Simulation summary

When SrCaO₂ (space group #62) is calculated with GGA-PBE (remark: doubtful: it includes the strain energy of another functional's geometry), the formation enthalpy is -2.72 eV per atom.
When Ga2NP (space group P-4m2) is calculated with GGA-PBE, the formation enthalpy is -0.21 eV per atom.
When MoReSe₂Te₂ (space group #156) is calculated with rev-vdW-DF2, the formation enthalpy is -0.18 eV per atom.
When SnZnTeSe (space group #160) is calculated with GGA-PBE, the formation enthalpy is -0.42 eV per atom.
When InTlNSb (space group P3m1) is calculated with r²SCAN+rVV10 (remark: doubtful: it includes the strain energy of another functional's geometry), the formation enthalpy is 0.17 eV per atom.
We ran PET-MAD-S 1.6 (machine-learned potential) on Ta₂MoCN₂ (space group #38) and found that its formation enthalpy is -0.81 eV per atom.
When ZrTaPdZn (space group P4mm) is calculated with rev-vdW-DF2 (remark: doubtful: it includes the strain energy of another functional's geometry), the formation enthalpy is -0.16 eV per atom.
When PdReS4 (space group Imma) is calculated with GGA-PBEsol, the formation enthalpy is -0.25 eV per atom.
We ran PBE+D3 on In₂NSb (space group #160) and found that its formation enthalpy is 0.27 eV per atom.
When Ta₇Ni₆C₈ (space group #175) is calculated with GGA-PBE, the formation enthalpy is 0.06 eV per atom.
We ran PET-OMat-S (machine-learned potential) on SnSi5C4Ge2 (space group Pmm2) and found that its formation enthalpy is 0.28 eV per atom.
We ran GGA-PBE on TaMoS4 (space group P-6m2) (remark: doubtful: it includes the strain energy of another functional's geometry) and found that its formation enthalpy is -1.02 eV per atom.
We ran PET-OMAD-S (machine-learned potential) on Ag₆AlSb (space group #25) and found that its formation enthalpy is -0.01 eV per atom.
We ran GGA-PBEsol on TiOsP (space group P-62m) and found that its formation enthalpy is -0.91 eV per atom.
We ran GGA-PBE on MgPbZr2O6 (space group Pmm2) (remark: doubtful: it includes the strain energy of another functional's geometry) and found that its formation enthalpy is -2.66 eV per atom.
We ran GGA-PBE on a 2D sheet of Al₃Se₂S and found that its formation enthalpy is -0.77 eV per atom.
When PbHgSe₂ (space group #166) is calculated with GGA-PBEsol, the formation enthalpy is -0.30 eV per atom.
We ran PET-OMat-S (machine-learned potential) on GeSiCSn (space group #156) and found that its formation enthalpy is 0.38 eV per atom.
When MgGd₂Si₂ (space group #127) is calculated with PBE+U, the formation enthalpy is -0.68 eV per atom.
We ran GGA-PBE on SnGe₉ (space group #160) (remark: doubtful: it includes the strain energy of another functional's geometry) and found that its formation enthalpy is 0.04 eV per atom.
We ran MACE-MPA-0 (machine-learned potential) on LuBi₂ (space group #64) and found that its formation enthalpy is -0.42 eV per atom.
We ran PBEsol+D3 on In₄TeSe₂S (space group #156) and found that its formation enthalpy is -0.47 eV per atom.
When Sc2AgSn (space group F-43m) is calculated with r²SCAN (remark: doubtful: it includes the strain energy of another functional's geometry), the formation enthalpy is -0.05 eV per atom.
When TiRh₂CuAl₈ (space group #65) is calculated with MACE-MPA-0 (machine-learned potential), the formation enthalpy is -0.36 eV per atom.
When Ba₇CaSn₈O₂₄ (space group #221) is calculated with GGA-PBEsol (remark: doubtful: it includes the strain energy of another functional's geometry), the formation enthalpy is -2.32 eV per atom.
When Al₂PAs (space group #31) is calculated with GGA-PBE, the formation enthalpy is -0.55 eV per atom.
We ran GGA-PBE on Al₈P₂As₃Sb₃ (space group #156) and found that its formation enthalpy is -0.34 eV per atom.
We ran PET-OMat-S (machine-learned potential) on TiTaSiGe (space group Pmn21) and found that its formation enthalpy is -0.33 eV per atom.
When ZrTa₂Nb₃N₆ (space group #8) is calculated with PET-MAD-S 1.6 (machine-learned potential), the formation enthalpy is -1.43 eV per atom.
We ran GGA-PBEsol on Na₂HgGeO₄ (space group #25) and found that its formation enthalpy is -1.20 eV per atom.
When NbPt₂SeTe₅ (space group #156) is calculated with GGA-PBE (remark: doubtful: it includes the strain energy of another functional's geometry), the formation enthalpy is -0.33 eV per atom.
When In₂GaSb₃ (space group #44) is calculated with r²SCAN, the formation enthalpy is -0.23 eV per atom.